Computed values

DFT (r2SCAN) gives the orthorhombic ordered Cd0.5Zn0.5F2 (0 1 0) surface in Cmmm (film thickness 14.0 Å) (remark: doubtful: it includes the strain energy of another functional's geometry) a surface energy γ of 0.50 J/m².